First-principles data

Within PBEsol, Co replacing Au in tetragonal Pd9Au2Ag (P4/mmm) (sublattice concentration 1/4) is found to have an a-axis lattice constant of 3.905 angstrom, a c-axis lattice parameter of 11.70 angstrom, an average distance from the dopant site to its 12 nearest neighbors of 2.717 angstrom and a per-atom volume change ΔV/V0 of -1.441 %.
Within N12, a (10-11) film of HfB2 (about 15 Å thick, with V for the outermost Hf) is found to have a work function Φ of 4.56 eV.
Within HSE12, Ga replacing Si in cubic TaMn2Si (Fm-3m) (sublattice concentration 1/8) (remark: doubtful: the cells may be in different spin or electronic states, so their differences needn't come from the stated change) is found to have a mean density of states in a window of roughly ±0.4 eV centred on EF of 0.161 states/eV per atom and a max. atomic spin moment ms of 0.840 Bohr magnetons.
hexagonal ScZr3In3 (P63/m) was studied in PBEsol, where its heat of formation equals -0.29 eV/atom.
Within HSE06@PBE, a (001)-oriented surface of cubic tin dioxide (SnO2) (Fd-3m) (6.7-Å-thick slab) is found to have an ionization potential (IP) of 7.54 eV. When SnO2 (P42/mnm) is measured, the ionisation energy is 8.6 eV.
Within PBEsol, monoclinic ordered InTe0.25S0.75 (Pm) is found to have an average volume per atom of 25.2 Å³/atom.
YPd6Sb4 (P-6m2) was studied in r2SCAN+SOC, where its mean density of states in a window of roughly ±0.4 eV centred on EF equals 0.426 states/eV per atom.
A neutral N interstitial in Ta2V3Co (R-3m) (24-atom cell, from the pure elements) was studied in HSE06 (remark: doubtful: it includes the strain energy of another functional's geometry), where its formation energy equals -0.92 eV.